Computed values

Within r²SCAN, a Ga atom (bonded to 5 O; 3.88 Å from the defect) at an O vacancy holding one H (charge -1; as H on metal; the missing O was bonded to 1 In, 1 Ga and 1 Zn; nearest metals Zn at 1.6 Å, Ga at 2.1 Å, In at 2.7 Å, In at 3.6 Å and In at 3.7 Å) in low-density amorphous InGaZnO₄ (5.24 g/cm³) (remark: not checked against measurements; a learned potential made the glass; metals trap two of the electrons, and in HSE06 such forms are almost never as stable as charge +1; includes a lasting rearrangement of the glass; without the cell's charged background, about 0.2 eV higher per unit of positive charge; with the core hole its sign may differ) is found to have an initial-state contribution to the Ga 1s binding energy shift from the average over Ga atoms in the defect-free film of 0.03 eV and a Ga 1s binding energy shift in the initial-state approximation, relative to the same atom without the defect of 0.06 eV.